{"compound": "TiMo2TaS8", "space_group": "Pmm2, No. 25", "system": "neutral point defect V_Mo (site 2 of 2), 24-atom supercell, referenced to the pure elements", "method": "rev-vdW-DF2", "remark": "doubtful: it includes the strain energy of another functional's geometry", "defect formation enthalpy ΔHf [eV]": 5.34}
{"compound": "SnGe3", "space_group": "Pmn21", "system": "neutral Ge vacancy (site 5 of 6), 32-atom cell, Sn-rich", "method": "DFT (PBEsol)", "remark": "doubtful: it includes the strain energy of another functional's geometry", "defect formation enthalpy ΔHf [eV]": 1.15}
{"compound": "Nb2MoSi6", "space_group": "C222", "system": "neutral Si vacancy (next to 3 Mo, 2 Nb and 9 Si), 36-atom cell, from the pure elements", "method": "DFT (PBEsol)", "defect formation enthalpy ΔHf [eV]": 2.43}
{"compound": "TaWMoN3", "space_group": "P3m1, No. 156", "system": "neutral point defect V_Ta, 24-atom supercell, referenced to the pure elements", "method": "TPSS", "remark": "doubtful: it includes the strain energy of another functional's geometry", "defect formation enthalpy ΔHf [eV]": 1.08}
{"compound": "Ge2SiN4", "space_group": "Cc, No. 9", "system": "neutral point defect Si_Ge (site 2 of 2), 28-atom supercell, referenced to the pure elements", "method": "DFT (PBEsol)", "defect formation enthalpy ΔHf [eV]": -2.48}
{"compound": "LaYP2O8", "space_group": "I-4m2, No. 119", "system": "neutral point defect V_P (site 1 of 2), 36-atom supercell, referenced to the pure elements", "method": "DFT (PBEsol)", "defect formation enthalpy ΔHf [eV]": 12.26}
{"compound": "KMo3Se3", "space_group": "P63/m", "system": "neutral Mo vacancy, 28-atom cell, from the pure elements", "method": "DFT (r2SCAN)", "remark": "doubtful", "defect formation enthalpy ΔHf [eV]": 2.31}
{"compound": "fcc Ir", "space_group": "Fm-3m", "system": "neutral Ir interstitial, 27-atom cell, from the pure elements", "method": "DFT (r2SCAN)", "defect formation enthalpy ΔHf [eV]": 11.38}
{"compound": "zinc blende cadmium oxide", "system": "neutral point defect Cd_i, 32-atom simulation cell, O-rich chemical potentials", "method": "r²SCAN+rVV10", "remark": "doubtful: it includes the strain energy of another functional's geometry", "defect formation enthalpy ΔHf [eV]": 3.33}
{"compound": "Mo4Se7S", "system": "neutral point defect V_Se (site 1 of 3) in a sheet, 36-atom supercell, referenced to the pure elements", "method": "MACE-MPA-0 (machine-learned potential)", "defect formation enthalpy ΔHf [eV]": 2.28}
{"compound": "HfSSe", "system": "neutral point defect V_Se in a sheet, 36-atom supercell, referenced to the pure elements", "method": "PET-OMat-S (machine-learned potential)", "defect formation enthalpy ΔHf [eV]": 2.68}
{"compound": "In6PAs5", "space_group": "Cm, No. 8", "system": "neutral point defect P_As (site 4 of 5), 36-atom supercell, referenced to the pure elements", "method": "DFT (PBEsol)", "defect formation enthalpy ΔHf [eV]": 0.00}
{"compound": "delta-Al3Ni2", "system": "neutral point defect V_Al (11-fold site), 30-atom simulation cell, Ni-rich chemical potentials", "method": "DFT (PBE)", "defect formation enthalpy ΔHf [eV]": 1.93}
{"compound": "Ga4TeSe2S", "space_group": "P3m1", "system": "neutral Ga vacancy (site 2 of 4), 32-atom cell, from the pure elements", "method": "PBE+D4", "remark": "doubtful: it includes the strain energy of another functional's geometry", "defect formation enthalpy ΔHf [eV]": 1.17}
{"compound": "SiGe", "space_group": "P1", "system": "neutral Ge vacancy (site 1 of 4), 32-atom cell, Ge-rich", "method": "DFT (PBE)", "remark": "doubtful: it includes the strain energy of another functional's geometry", "defect formation enthalpy ΔHf [eV]": 2.91}
{"compound": "Cd3Zn2S5", "space_group": "Cm, No. 8", "system": "neutral point defect V_Zn (site 2 of 2), 30-atom supercell, referenced to the pure elements", "method": "r²SCAN+D4", "remark": "doubtful: it includes the strain energy of another functional's geometry", "defect formation enthalpy ΔHf [eV]": 4.81}
{"compound": "GaAl2PAs2", "space_group": "Cm, No. 8", "system": "neutral point defect Cu_i, 36-atom supercell, referenced to the pure elements", "method": "MACE-MPA-0+D3(BJ) (machine-learned potential)", "defect formation enthalpy ΔHf [eV]": 1.17}
{"compound": "Si3Ge", "space_group": "P-4m2, No. 115", "system": "neutral point defect Cu_i, 32-atom simulation cell, Si-rich chemical potentials", "method": "MACE-MPA-0 (machine-learned potential)", "defect formation enthalpy ΔHf [eV]": 1.22}
{"compound": "Pb4CdSTe4", "space_group": "Cm, No. 8", "system": "neutral point defect Cd_Pb (site 1 of 4), 30-atom supercell, referenced to the pure elements", "method": "PET-MAD-S 1.6 (machine-learned potential)", "defect formation enthalpy ΔHf [eV]": 0.29}
{"compound": "InScN2", "space_group": "Cm, No. 8", "system": "neutral point defect V_Sc (site 2 of 3), 36-atom supercell, referenced to the pure elements", "method": "PET-OMat-S (machine-learned potential)", "defect formation enthalpy ΔHf [eV]": 9.90}
{"compound": "chromium(III) telluride", "space_group": "R-3, No. 148", "system": "neutral point defect V_Cr (7-fold site), 30-atom simulation cell, Te-rich chemical potentials", "method": "DFT-LDA", "defect formation enthalpy ΔHf [eV]": -0.13}
{"compound": "Ag6ZnIn", "space_group": "P4/mmm, No. 123", "system": "neutral point defect Zn_In, 32-atom supercell, referenced to the pure elements", "method": "PET-OMAD-S (machine-learned potential)", "defect formation enthalpy ΔHf [eV]": 0.06}
{"compound": "BaHfCCl", "space_group": "R3m", "system": "neutral Cl vacancy, 28-atom cell, from the pure elements", "method": "DFT (PBEsol)", "remark": "doubtful: it includes the strain energy of another functional's geometry", "defect formation enthalpy ΔHf [eV]": 4.13}
{"compound": "ThCr2Si2-type BaZn2As2", "system": "neutral point defect Zn_As, 25-atom supercell, referenced to the pure elements", "method": "DFT (r2SCAN)", "remark": "doubtful: it includes the strain energy of another functional's geometry", "defect formation enthalpy ΔHf [eV]": 2.64}
{"compound": "SiC3", "space_group": "R3m, No. 160", "system": "neutral point defect V_C (next to 4 C), Si-rich limit, 28-atom supercell under -0.75% (0001) biaxial strain ({111} of the parent cubic lattice)", "method": "PET-OMat-S (machine-learned potential)", "defect formation enthalpy ΔHf [eV]": 4.42}
{"compound": "Mg3CdTe4", "space_group": "P-43m, No. 215", "system": "neutral point defect Te_i, 32-atom supercell, referenced to the pure elements", "method": "PW91", "remark": "doubtful: it includes the strain energy of another functional's geometry", "defect formation enthalpy ΔHf [eV]": 1.44}
{"compound": "4H-silicon carbide", "system": "neutral point defect O_i, C-rich chemical potentials, 32 atoms per supercell, biaxial ε∥ = -0.75% in (0001)", "method": "DFT (r2SCAN)", "remark": "doubtful: it includes the strain energy of another functional's geometry", "defect formation enthalpy ΔHf [eV]": 1.04}
{"compound": "SnGeSi2O8", "space_group": "Cmm2, No. 35", "system": "neutral point defect V_O (next to 1 Ge and 2 Si), 24-atom supercell, referenced to the pure elements", "method": "DFT (r2SCAN)", "remark": "doubtful: it includes the strain energy of another functional's geometry", "defect formation enthalpy ΔHf [eV]": 4.86}
{"compound": "GeSi2N4", "space_group": "R3m, No. 160", "system": "neutral point defect V_N (site 3 of 4), 28-atom supercell, referenced to the pure elements", "method": "RPBE", "remark": "doubtful: it includes the strain energy of another functional's geometry", "defect formation enthalpy ΔHf [eV]": 3.90}
{"compound": "hafnium nitride chloride", "space_group": "Pmmn, No. 59", "system": "neutral point defect V_N, 24-atom supercell, referenced to the pure elements", "method": "DFT-LDA", "remark": "doubtful: it includes the strain energy of another functional's geometry", "defect formation enthalpy ΔHf [eV]": 5.39}
{"compound": "B2NP", "space_group": "R3m, No. 160", "system": "neutral point defect P_B (next to 3 N and 1 P), 28-atom supercell, referenced to the pure elements", "method": "DFT (r2SCAN)", "remark": "doubtful: it includes the strain energy of another functional's geometry", "defect formation enthalpy ΔHf [eV]": 2.58}
{"compound": "MgCu2-type ZrW2", "system": "neutral point defect W_Zr, 24-atom simulation cell, W-rich chemical potentials", "method": "DFT (r2SCAN)", "defect formation enthalpy ΔHf [eV]": 1.37}